Simulation summary

formula  case  functional  remark  bond length of the newly formed C–Ni bond in the product state [angstrom]
NiCl2(10-14)  ligand transfer Cl* + Al(CH3)3 → CH3* + AlCl(CH3)2, which hands CH3 to a top Ni atom (originally bonded to 5 Cl), 1.44 nm² cell  r2SCAN+rVV10  its electronic state is in doubt; the product has a lower form  1.96